Calculated properties

| Crystal | Symmetry | Case | Functional | dNN(Si) at the dislocation core, q = +1 [Å] | net atomic charge of Si at the dislocation core from Löwdin population analysis, charge state +1 [e] | Distance of the lowest-energy site from the dislocation core centre, charge state +1 [Å] | Excess Voronoi volume, in the undecorated dislocation core, of the lowest-energy site for defect charge +1 [%] |
|---|---|---|---|---|---|---|---|
| GaAs | F-43m | Si on Ga's site at the Ga core of the 30° Shockley partial, Burgers vector 1/6⟨112⟩, line along ⟨110⟩, glide plane (111), core structure: glide set, with its core atoms paired along the line, one defect per 16.0 Å of line | r2SCAN | 2.36 | 0.26 | 0.8 | -0.4 |